Calculated properties

Task: estimate the LDA result for a neutral vacancy on the Ba sublattice (V_Ba) in CuBaP in #194 (24-atom cell, from the pure elements).
Answer: ΔEf 3.52 eV